Computed values

Q: What does r²SCAN+rVV10 give for a single Nb adatom on a pseudomorphic Nb overlayer one atomic layer thick on W(110) (remark: the added element's arrangement is assumed)?
A: The shortest interatomic distance to Nb at the equilibrium adsorption site (lowest in energy) is 2.61 Å, the elevation above the unadsorbed surface's outermost atom at the energetically lowest site is 2.03 Å, the atoms-in-molecules (AIM) charge at the lowest-energy site is -0.10 e and the adatom local spin magnetic moment, magnitude, by Hirshfeld analysis at the energetically most favorable site is 1.69 μB.

Q: What does r²SCAN+rVV10//rev-vdW-DF2 give for the H-transfer step from adsorbed CNH2 to the Co(0001) surface, CNH2* → CNH* + H* (remark: not checked against measurements)?
A: The reaction energy at infinite separation of the adsorbed species is 0.07 eV.

Q: What does scalar-relativistic PBE0 give for an isolated pair of neutral Be and Cs atoms (lowest electronic state found, head-on collision, by centre-of-mass energy) (remark: not checked against measurements)?
A: The distance of closest approach r_0 at E = 1000 eV is 0.3837 Å and the distance of closest approach r_0 at E = 3000 eV is 0.2378 Å.

Q: What does r²SCAN+rVV10 give for Hf0.5Zr0.5O2:Ba (6.25 cat%) in the monoclinic P21/c phase with compensating V_O on 3.12% of sites (coherent with the (001) plane of the polar phase at -2% biaxial strain, in its own most stable orientation, one SQS supercell (Hf15Zr15Ba2O62))?
A: The β angle is 97.2 deg, the unit-cell volume per cation site is 34.05 Å^3 and the average in-plane stress (positive = tensile, negative = compressive) is -8.3 GPa.

Q: What does r²SCAN+rVV10 give for wurtzite GaN with Be on 12.5% of the cation sites and compensating vacancies on 4.17% of the N sites (stress-free, one quasi-random Ga42Be6N46 cell)?
A: The CN_eff(Ga) is 3.9, the average bond length of Ga is 1.937 Å, the CN_eff(Be) is 3.2, the average bond length of Be is 1.707 Å, the CN_eff(N) is 3.8 and the average bond length of N is 1.898 Å.

Task: estimate the HISS result for a Ge dangling bond (backed by three Ge) with added F near the interface of Al2O3 on Ge(001) (0.3 Å into the Ge from interface 1, the upper (001) face of Ge against Al2O3) (remark: one site in one model; includes a wider rearrangement of the stack; the site was built around H, so may be tight; a lower structure may be missing; the passivant also bonds to other atoms; not checked against measurements).
Answer: dissociation energy to release a free F atom with the Fermi level at the VBM of Ge (positive if bound) 3.36 eV, energy required to remove F as a free atom with E_F at the center of the Ge bandgap 3.83 eV and binding energy relative to an isolated F atom with the Fermi level at the Ge conduction band minimum (positive = bound) 4.29 eV

Q: What does r²SCAN-D4//ωB97X-D3(BJ) give for the O⁻ + CoI⁺ ion-pair channel of gas-phase CoOI under electron impact (remark: not checked against measurements; an electronic state is unsure)?
A: The thermochemical threshold at 0 K is 11.34 eV.

Q: What does r²SCAN ΔSCF on r²SCAN+rVV10 geometries give for a B atom (bonded to 3 Cl) of intact adsorbed BCl3 on clean (110) surface of RuAl (adsorbed at a surface density of 1.00 × 10¹⁴ per cm²) (remark: its lab check passed, but had no case like this; at best metastable, as a reacted form is lower)?
A: The binding energy E_b of the boron 1s level with respect to the Fermi energy after calibration to one experimental line is 191.65 eV.

Q: What does RPBE give for B segregated at the Σ5 (310)[001] symmetric tilt grain boundary in bcc Mo (solute coverage of one atom per 0.78 nm²) (remark: the same calculation in r2SCAN missed its lab check)?
A: The minimum segregation energy over all sites, relative to an interstitial site in bulk Mo (negative if bound) is -3.13 eV.

Q: What does HISS give for regular O site near the interface between amorphous InGa3Zn2O8 and amorphous HfO2 on top of it (2.0 Å into the amorphous HfO2 from interface 1, total charge +1, reaction: O-H → H on another O, sought towards the channel's middle) (remark: one path at one site in one model; the reactants have a lower arrangement; not checked against measurements)?
A: The energy barrier from the initial state to the transition state is 0.39 eV.

Q: What does DFT-HSE06 give for GaCu2Sr (No. 166) (remark: not checked against measurements)?
A: The Sharvin conductance per unit area through the (0001) plane is 0.253 ×10¹⁵ S/m², the Sharvin conductance per unit area through the (10-10) plane is 0.754 ×10¹⁵ S/m², the Sharvin conductance per unit area through the (11-20) plane is 0.739 ×10¹⁵ S/m², the Sharvin conductance per unit area through the (10-11) plane is 0.733 ×10¹⁵ S/m² and the average Sharvin conductance per unit area over all plane orientations is 0.624 ×10¹⁵ S/m².

Q: What does transition-state theory on r²SCAN+rVV10 give for the reaction N-H* + Ru(EtCp)2 → N-Ru(EtCp)* + EtCpH (Ru(EtCp)2 = bis(ethylcyclopentadienyl)ruthenium) at a full inhibitor layer of butylamine (bound by BuNH2 → C4H11N*; 1.7 per nm²) on amorphous Si3N4 with surface densities of 4.3 NH2 and 4.3 NH per nm² (A = 1.16 nm², P = 10 Pa) (remark: not checked against measurements; an unconfirmed saddle; its edge-sharing tetrahedra may be unusually reactive; one patch of a glass that a learned potential made; the slab has a lower form; with estimated vibrations)?
A: The log10 of the net rate per site in s⁻¹ at 150 °C, ignoring competing reactions is -19.2, the log10 of the net rate per site in s⁻¹ at 250 °C, ignoring competing reactions is -15.7 and the log10 of the net rate per site in s⁻¹ at 350 °C, ignoring competing reactions is -13.4.

Task: estimate the r²SCAN with half a core hole result for an O atom (neighbours Ga at 1.82 Å (which has 4 O), In at 2.06 Å (4 O), In at 2.24 Å (5 O); 3.21 Å from the defect) at an O vacancy (charge +2; the missing O was bonded to 2 Ga and 1 Zn; nearest metals Zn at 2.1 Å, Ga at 2.7 Å, Ga at 2.9 Å, Ga at 3.3 Å and Ga at 3.3 Å) in amorphous In-Ga-Zn oxide (In:Ga:Zn = 1:2:1) (1 eV broadening, energy scale calibrated to ZnO's measured peak) (remark: not checked against measurements; a learned potential made the glass; includes a lasting rearrangement of the glass).
Answer: σ_peak (O K-edge absorption, 1st of 2 peaks) 0.75 Mb and cross section at the 2nd of 2 maxima in the O K-edge NEXAFS 1.08 Mb

Task: estimate the DFT-HSE06 result for O vacancy near the amorphous Al2O3/amorphous InGa3Zn2O8 interface (1.2 Å from interface 1 on the amorphous Al2O3 side) (remark: one site in one model; a metastable level; includes a wider rearrangement of the stack; this method missed its lab check).
Answer: E(+1/0) − E_V, with E_V of amorphous InGa3Zn2O8 2.69 eV

Task: estimate the HISS result for an O vacancy with added H near the interface of amorphous Al2O3 on β-Ga2O3(-201) (1.1 Å from interface 1 on the amorphous Al2O3 side) (remark: one site in one model; the passivant doesn't stay bonded at the defect; a nearby site is lower; a lower state of another sort isn't counted; the same calculation in HSE06 missed its lab check).
Answer: (+3/+1) charge-state transition level above the valence-band edge of β-Ga2O3 3.43 eV

Task: estimate the RPBE on rescaled PBEsol geometries result for a surface step running in the [010] direction on the (100) facet with aluminum termination of nickel monoaluminide (NiAl) (No. 221) ((301) vicinal, 8.6 Å terraces, step height 1 layer, no reconstruction, 2nd-lowest-energy edge termination (PBEsol, midpoint μ), min. CN = 6 at Al, Al excess 0.5 atoms/period vs bulk + terraces) (remark: the same calculation in r2SCAN+rVV10 missed its lab check; may include a rearrangement that the flat terrace's cell can't make; the unreconstructed terrace may be unstable against steps).
Answer: ledge energy per edge period with μ at the mean of its pure-element bounds 500 meV, step formation energy β per unit length (chemical potentials halfway between the elemental limits) 171.6 meV/Å, formation energy per step period at the chemical potential of elemental nickel 822 meV and formation energy per step period at the chemical potential of elemental aluminum 178 meV

Task: estimate the r²SCAN on r²SCAN+rVV10 geometries result for a surface Hf atom (bonded to 6 O, and to O of the adsorbate; 1.2 Å below the adsorbate-free surface's top heavy atom) beside reacted H2O (split into OH (on Hf) and H (on O)) on pristine monoclinic HfO2(-111) (adsorbed at a surface density of 0.76 × 10¹⁴ per cm²) (remark: other products may be lower).
Answer: Hf Bader charge (ground state) 2.65 e and q_Bader(Hf) with the core hole (hole charge included) 2.79 e

Task: estimate the RPBE//r²SCAN+rVV10 result for the etch step (*O)3SiF + HF(g) → (*O)2SiF2 + *OH (HF breaking the Si-O back bond) on amorphous SiO2 with 4.1 OH per nm² (at a site where one Si atom starts bonded to F at 1.58, O at 1.60, O at 1.61, O at 1.63 Å, 1.45 nm² cell) (remark: r2SCAN+rVV10 missed its lab check on barriers; one patch of a glass that a learned potential made; one site of one small amorphous model; the reference surface relaxed to a lower form; the surface is metastable, as it has a lower form).
Answer: activation energy E_a, referenced to the adsorbed state 1.27 eV, transition-state energy vs. reactants at infinite separation 1.16 eV and reverse reaction barrier 2.40 eV

Q: What does HSE06 on r²SCAN geometries give for a Ga atom (bonded to 4 O at 1.82 to 1.90 Å) (the 3rd highest in coupling of 3 such) in a-InGaZnO (In:Ga:Zn = 1:4:1) (pristine, quenched model 1) (remark: such values missed their lab check; a learned potential made the glass)?
A: The ⁷¹Ga NMR quadrupolar coupling parameter C_Q is -18.1 MHz.

Q: What does ωB97M-V/SMD//B3LYP-D4 give for the cleavage of the Si–N bond of the silicon nitride cluster model Si(NHSiH3)3-NH2 by H3PO4 in aqueous solution (associative attack at 1 molar etchant, with 3 more water molecules included explicitly) (remark: this method missed its lab check)?
A: The ΔG of the reactant complex vs. separated reactants (25 °C) is -2.2 kJ mol⁻¹, the relative Gibbs energy of TS1 (Si-O formation, 25 °C, separated reactants taken as zero) is 18.3 kJ mol⁻¹, the Gibbs energy change from the separated reactants to the first intermediate (adduct) at 25 °C is -21.1 kJ mol⁻¹, the Gibbs free energy of the second transition state (H transfer) relative to the separated reactants at 25 °C is -15.4 kJ mol⁻¹, the Gibbs free energy of the second intermediate (adduct) relative to the separated reactants at 25 °C is -28.0 kJ mol⁻¹ and the Gibbs energy ΔG of the Si–N bond-breaking transition state TS3 at 25 °C referenced to infinitely separated reactants is -4.1 kJ mol⁻¹.

Q: What does ωB97M-V//ωB97X-D3(BJ) give for the gas-phase DI channel e⁻ + WBr6 → 2e⁻ + WBr5⁺ + Br (remark: not checked against measurements)?
A: The thermochemical threshold at 0 K is 9.52 eV.

Q: What does DFT-HSE06 give for As on O's site in rutile GeO2 (P42/mnm) (remark: a further charge may be stable; not checked against measurements)?
A: The most positive thermodynamically stable charge state is 5 e and the lowest thermodynamically stable charge state is -1 e.

Q: What does DFT-r2SCAN give for an In atom (bonded to 6 O at 2.05 to 2.59 Å) in amorphous oxide of In and Ga in the atomic ratio 2:1 (pristine, quenched model 2) (remark: such values missed their lab check, which had only other elements; a learned potential made the glass)?
A: The ¹¹⁵In C_Q is -193 MHz and the electric-field-gradient (EFG) asymmetry η is 0.81.

Task: estimate the rev-vdW-DF2 result for the reaction NH2* → NH* + H* on Al/Co-terminated CoAl(110).
Answer: N-H bond length in the transition state (breaking bond) 1.41 Å, rigid-slab imaginary frequency at the first-order saddle point, given as a positive number 1012 cm-1, net Bader charge of the adsorbate at the transition state -0.89 e and ΔE_ZPE‡ for the forward reaction -0.17 eV